{"compound": "c-CH2CH2CH2CH2CH2 on CoSi(100) with mixed Co/Si termination", "method": "rev-vdW-DF2", "remark": "this method missed its lab check", "adsorption energy (negative if bound) [eV]": -0.63, "formation energy (against CH4(g) and H2(g)) [eV]": 2.83}
{"compound": "CH3C(CH3)NH on Al-terminated Al3Ta(110)", "method": "optB88-vdW//rev-vdW-DF2", "remark": "the same calculation in rev-vdW-DF2 missed its lab check", "adsorption energy (negative if bound) [eV]": -1.30, "formation energy (against CH4(g), NH3(g) and H2(g)) [eV]": 1.78}
{"compound": "TiCl4 on an initially clean TiO2(101) surface, anatase polymorph", "system": "intact molecule, surface coverage 0.86 nm^-2", "method": "RPA+rSE@PBEsol//r²SCAN+rVV10", "remark": "not checked against measurements", "adsorption energy (negative if bound) [eV]": -2.50}
{"compound": "adsorbed ZrCl4 on β-Si3N4(0001) with surface densities of 6.0 nm⁻² OH and 6.0 nm⁻² NH", "system": "intact molecule, surface coverage 0.67 nm^-2", "method": "rev-vdW-DF2//r²SCAN+rVV10", "remark": "not checked against measurements; the surface is metastable, as it has a lower form; a bond of the surface opens", "adsorption energy (negative if bound) [eV]": -1.19}
{"compound": "ZrCl4 on amorphous Al2O3 with 7.2 OH/nm²", "system": "intact molecule, surface coverage 0.90 nm^-2", "method": "RPA+rSE@PBEsol//r²SCAN+rVV10", "remark": "not checked against measurements; one small patch, and a learned potential made the glass; the surface is metastable, as it has a lower form; a bond of the surface opens", "adsorption energy (negative if bound) [eV]": -2.70}
{"compound": "Mo(NtBu)2(NMe2)2 adsorbed on amorphous SiO2 with 4.1 F per nm²", "system": "intact molecule, surface coverage 0.69 nm^-2", "method": "HSE06-D3//r²SCAN+rVV10", "remark": "not checked against measurements; one small patch, and a learned potential made the glass; the surface is metastable, as it has a lower form", "adsorption energy (negative if bound) [eV]": -0.97}
{"compound": "H2S/(2×2)-O/Ru(0001) with a quarter monolayer of hcp-site O", "system": "intact molecule, surface coverage 0.99 nm^-2", "method": "rev-vdW-DF2", "remark": "not checked against measurements", "adsorption energy (negative if bound) [eV]": -1.29}
{"compound": "pyridine adsorbed on hydroxylated wurtzite ZnO(0001), with 5.6 bridging OH per nm²", "system": "coverage 0.92 per nm², intact", "method": "r²SCAN+rVV10", "remark": "not checked against measurements; the slab has an unscreened polarization field; a bond of the surface opens", "adsorption energy (negative if bound) [eV]": -0.87}
{"compound": "AlH3 adsorbed on Cu(111)", "method": "RPBE//rev-vdW-DF2", "remark": "the same calculation in rev-vdW-DF2 missed its lab check; some starts fell apart, so it may be short-lived", "adsorption energy (negative if bound) [eV]": -1.20, "formation energy (against Al(s) and H2(g)) [eV]": 0.10}
{"compound": "NH3 on Si-terminated NiSi2(111)", "method": "rev-vdW-DF2", "remark": "this method missed its lab check", "adsorption energy (negative if bound) [eV]": -0.78}
{"compound": "MeSH adsorbed on bare Cu2O(111)", "system": "intact molecule, surface coverage 0.81 nm^-2", "method": "HSE06-D3//r²SCAN+rVV10", "remark": "not checked against measurements", "adsorption energy (negative if bound) [eV]": -1.69}
{"compound": "MoO2Cl2 adsorbed on bare NiSi(010), in the setting Pnma, whose b is the shortest axis", "system": "coverage 0.89 per nm², intact", "method": "r²SCAN+rVV10", "remark": "not checked against measurements; the thin slab distorts; the surface is metastable, as it has a lower form", "adsorption energy (negative if bound) [eV]": -3.96}
{"compound": "MoF6 on tetragonal MoSi2(112) with Si termination", "method": "r²SCAN+rVV10//rev-vdW-DF2", "remark": "the same calculation in rev-vdW-DF2 missed its lab check", "adsorption energy (negative if bound) [eV]": -3.16, "formation energy (against Mo(s), HF(g) and H2(g)) [eV]": -4.70}
{"compound": "PhEt adsorbed on Mo(321)", "system": "PhEt: ethylbenzene", "method": "optB88-vdW//rev-vdW-DF2", "remark": "the same calculation in rev-vdW-DF2 missed its lab check", "adsorption energy (negative if bound) [eV]": -2.41, "formation energy (against CH4(g) and H2(g)) [eV]": 5.00}
{"compound": "NEt3 adsorbed on hydroxylated monoclinic ZrO2(-111), with 4.5 bridging OH per nm²", "system": "intact molecule, surface coverage 0.75 nm^-2", "method": "HSE06-D3//r²SCAN+rVV10", "remark": "not checked against measurements", "adsorption energy (negative if bound) [eV]": -1.04}
{"compound": "adsorbed CH3CCH on Rh(111)", "method": "r²SCAN+rVV10//rev-vdW-DF2", "remark": "the same calculation in rev-vdW-DF2 missed its lab check; the slab's lower magnetic state isn't used", "adsorption energy (negative if bound) [eV]": -3.13, "formation energy (against CH4(g) and H2(g)) [eV]": 2.18}
{"compound": "SiCl2 adsorbed on the clean, buckled-dimer Ge(100)-p(2×2) surface", "system": "intact molecule, surface coverage 0.78 nm^-2", "method": "RPBE-D3//r²SCAN+rVV10", "remark": "the same calculation in r2SCAN+rVV10 missed its lab check", "adsorption energy (negative if bound) [eV]": -1.78}
{"compound": "H2 on CH2CHCH2-precovered Ir(111) (2.9 CH2CHCH2/nm²)", "system": "surface cell area 1.03 nm²", "method": "rev-vdW-DF2", "remark": "this method missed its lab check on clean surfaces", "adsorption energy (negative if bound) [eV]": -0.09, "change in adsorption energy from the clean surface (positive if weaker) [eV]": -0.04}
{"compound": "CH2CNH on Si-terminated CoSi2(111)", "method": "optB88-vdW//rev-vdW-DF2", "remark": "the same calculation in rev-vdW-DF2 missed its lab check", "adsorption energy (negative if bound) [eV]": -2.11, "formation energy (against CH4(g), NH3(g) and H2(g)) [eV]": 2.12}
{"compound": "adsorbed MoF6 on a bare monoclinic HfO2 (-111) surface", "system": "intact molecule, surface coverage 0.76 nm^-2", "method": "HSE06-D3//r²SCAN+rVV10", "remark": "not checked against measurements; at best metastable, as a reacted form is lower in r2SCAN+rVV10", "adsorption energy (negative if bound) [eV]": -2.67}
{"compound": "SiHBr3(ads) on Si-terminated TiSi2(111), C54 phase", "method": "r²SCAN+rVV10//rev-vdW-DF2", "remark": "the same calculation in rev-vdW-DF2 missed its lab check; some starts fell apart, so it may be short-lived", "adsorption energy (negative if bound) [eV]": -0.47, "formation energy (against HBr(g), SiH4(g) and H2(g)) [eV]": -2.87}
{"compound": "HBr on Si-terminated Mo3Si(110)", "method": "optB88-vdW//rev-vdW-DF2", "remark": "the same calculation in rev-vdW-DF2 missed its lab check; some starts fell apart, so it may be short-lived", "adsorption energy (negative if bound) [eV]": -0.38}
{"compound": "aniline adsorbed on bare Si(100), with buckled dimers (p(2×2))", "system": "intact molecule, surface coverage 0.85 nm^-2", "method": "r²SCAN+rVV10", "remark": "this method missed its lab check", "adsorption energy (negative if bound) [eV]": -2.11}
{"compound": "chd adsorbed on Ru/Si-terminated CsCl-type RuSi(110)", "system": "chd: 1,3-cyclohexadiene", "method": "r²SCAN+rVV10//rev-vdW-DF2", "remark": "the same calculation in rev-vdW-DF2 missed its lab check", "adsorption energy (negative if bound) [eV]": -1.67, "formation energy (against CH4(g) and H2(g)) [eV]": 5.73}